First-principles data

Formula, Case, Functional, Remark, Result
gaseous Zr(OMe)3(NCMe), name: (acetonitrile)trimethoxozirconium, ωB97M-V//ωB97X-D3(BJ), not checked against measurements, adiabatic electron affinity 1.52 eV
gaseous Co(vtms)(CO)2, name: dicarbonyl(vinyltrimethylsilane)cobalt, ωB97M-V//ωB97X-D3(BJ), not checked against measurements, adiabatic electron affinity 1.30 eV
gaseous TiH4, name: titanium tetrahydride, B2GP-PLYP-D3(BJ)//ωB97X-D3(BJ), this method's mean absolute error is over its lab check's limit, adiabatic electron affinity 1.63 eV
gaseous ScCl2(SMe2), name: dichloro(dimethyl sulfide)scandium, ωB97M-V//ωB97X-D3(BJ), not checked against measurements, adiabatic electron affinity (AEA) with the anion as a loose complex of fragments 0.60 eV
gaseous Y(OAc)3, name: tris(acetato)yttrium, PBE0-D3(BJ)//ωB97X-D3(BJ), not checked against measurements; the ion is at best metastable, adiabatic electron affinity -0.21 eV; VDE of the anion 0.62 eV
gaseous Cr(C2H4)(CO)5, name: pentacarbonyl(ethylene)chromium, B2GP-PLYP-D3(BJ)//ωB97X-D3(BJ), not checked against measurements; spin-contaminated, adiabatic electron affinity (AEA) with the anion as a loose complex of fragments 0.50 eV; VDE of the anion (dissociated into weakly bound fragments) 2.06 eV
gaseous BMe2(SiMe3), name: dimethyl(trimethylsilyl)borane, ωB97M-V//ωB97X-D3(BJ), not checked against measurements; more diffuse functions might bind the anion more; the ion is at best metastable, adiabatic electron affinity -0.12 eV; VDE of the anion 0.20 eV
gaseous NbO2, name: niobium dioxide, r2SCAN-D4//ωB97X-D3(BJ), -, adiabatic electron affinity 1.66 eV
gaseous Si(CH2tBu)F3, name: trifluoro(neopentyl)silane, CCSD(T)//ωB97X-D3(BJ), the ion is at best metastable; a dipole-bound anion wouldn't show in this basis, adiabatic electron affinity -0.94 eV
gaseous Cr(CO)4, name: tetracarbonylchromium, B2GP-PLYP-D3(BJ)//ωB97X-D3(BJ), this method's mean absolute error is over its lab check's limit; spin-contaminated, adiabatic electron affinity 1.73 eV
gaseous Mo(PH3), name: (phosphine)molybdenum, r2SCAN-D4//ωB97X-D3(BJ), "not checked against measurements; a species has a lower, rearranged form", adiabatic electron affinity (AEA) with the anion as a loose complex of fragments 0.27 eV
gaseous Cr(CO)4(NCMe), name: (acetonitrile)tetracarbonylchromium, PBE0-D3(BJ)//ωB97X-D3(BJ), not checked against measurements; the ion may have a lower form, AEA (anion rearranges) 1.42 eV
gaseous W(CO)5(NH3), name: amminepentacarbonyltungsten, B2GP-PLYP-D3(BJ)//ωB97X-D3(BJ), not checked against measurements; another form is lower in this method, adiabatic electron affinity (AEA) with the anion as a loose complex of fragments 0.82 eV; VDE of the anion (dissociated into weakly bound fragments) 2.24 eV
gaseous Sn(Me-amd)2, "name: bis(N,N'-dimethylacetamidinato)tin", PBE0-D3(BJ)//ωB97X-D3(BJ), not checked against measurements; the ion is at best metastable; a dipole-bound anion wouldn't show in this basis, AEA (anion rearranges) -0.04 eV
gaseous La(OEt)2, name: diethoxolanthanum, ωB97M-V//ωB97X-D3(BJ), not checked against measurements, adiabatic electron affinity 0.63 eV
gaseous Ru(CO)4(PH3), name: tetracarbonyl(phosphine)ruthenium, r2SCAN-D4//ωB97X-D3(BJ), not checked against measurements, adiabatic electron affinity (AEA) with the anion as a loose complex of fragments 1.03 eV; VDE of the anion (dissociated into weakly bound fragments) 2.56 eV
gaseous SnF4(C2H4), name: (ethylene)tetrafluorotin, PBE0-D3(BJ)//ωB97X-D3(BJ), not checked against measurements, adiabatic electron affinity (AEA) with the anion as a loose complex of fragments 2.26 eV; VDE of the anion (dissociated into weakly bound fragments) 3.91 eV
gaseous MgCp2(OH2), name: aquabis(cyclopentadienyl)magnesium, B2GP-PLYP-D3(BJ)//ωB97X-D3(BJ), not checked against measurements; more diffuse functions might bind the anion more, AEA (anion rearranges) 0.14 eV; vertical detachment energy of the rearranged anion 0.14 eV
gaseous Cr(O)H(NMe2), name: (dimethylamido)hydridooxochromium, ωB97M-V//ωB97X-D3(BJ), not checked against measurements, adiabatic electron affinity 1.63 eV
gaseous W(CO)5(PH3), name: pentacarbonyl(phosphine)tungsten, r2SCAN-D4//ωB97X-D3(BJ), not checked against measurements, adiabatic electron affinity (AEA) with the anion as a loose complex of fragments 0.89 eV; VDE of the anion (dissociated into weakly bound fragments) 2.31 eV
gaseous Mo(CO)6, name: hexacarbonylmolybdenum, B2GP-PLYP-D3(BJ)//ωB97X-D3(BJ), this method's mean absolute error is over its lab check's limit, adiabatic electron affinity 0.37 eV
gaseous NbCl4(SMe2), name: tetrachloro(dimethyl sulfide)niobium, ωB97M-V//ωB97X-D3(BJ), not checked against measurements, adiabatic electron affinity 2.49 eV
gaseous InCl3(CO), name: carbonyltrichloroindium, B2GP-PLYP-D3(BJ)//ωB97X-D3(BJ), not checked against measurements, adiabatic electron affinity (AEA) with the anion as a loose complex of fragments 2.11 eV; VDE of the anion (dissociated into weakly bound fragments) 3.46 eV
gaseous Sc(NHMe)3, name: tris(methylamido)scandium, CCSD(T)//ωB97X-D3(BJ), not checked against measurements; the ion is at best metastable, adiabatic electron affinity 0.18 eV; VDE of the anion 0.50 eV
gaseous Mo(iPrCp), name: (isopropylcyclopentadienyl)molybdenum, B2GP-PLYP-D3(BJ)//ωB97X-D3(BJ), this method's mean absolute error is over its lab check's limit, adiabatic electron affinity 0.95 eV
gaseous AgBr, name: silver monobromide, B2GP-PLYP-D3(BJ)//ωB97X-D3(BJ), this method's mean absolute error is over its lab check's limit, adiabatic electron affinity 1.54 eV
gaseous VCp(OH), name: (cyclopentadienyl)(hydroxo)vanadium, ωB97M-V//ωB97X-D3(BJ), not checked against measurements; the ion is at best metastable, adiabatic electron affinity -0.30 eV; VDE of the anion 0.22 eV
gaseous CuO2, name: copper dioxide, ωB97M-V//ωB97X-D3(BJ), the double hybrid and the other functionals disagree; a ground state's spin is unsure, adiabatic electron affinity 3.33 eV
gaseous Cr(CO)4(PMe3), name: tetracarbonyl(trimethylphosphine)chromium, B2GP-PLYP-D3(BJ)//ωB97X-D3(BJ), not checked against measurements; spin-contaminated, adiabatic electron affinity 1.23 eV; VDE of the anion 1.62 eV
gaseous SbMe2(NHtBu), name: (tert-butylamido)dimethylantimony, B2GP-PLYP-D3(BJ)//ωB97X-D3(BJ), not checked against measurements; the ion is at best metastable, adiabatic electron affinity -0.70 eV; VDE of the anion 0.74 eV
gaseous AuCl3, name: gold trichloride, CCSD(T)//ωB97X-D3(BJ), -, adiabatic electron affinity 4.48 eV
gaseous CoCl2(AsH3), name: (arsine)dichlorocobalt, r2SCAN-D4//ωB97X-D3(BJ), not checked against measurements; another form is lower in this method, adiabatic electron affinity (AEA) with the anion as a loose complex of fragments 2.10 eV; VDE of the anion (dissociated into weakly bound fragments) 2.80 eV